Simulation summary

## B occupying an interstitial site at the CsCl-type NiAl Σ5 (210)/[001] symmetric tilt grain boundary, solute concentration per unit boundary area: 1.36 nm⁻²
r2SCAN meta-GGA results
remark: not checked against measurements
segregation energy from the same sort of site in bulk NiAl (negative if bound) (most stable site): -3.28 eV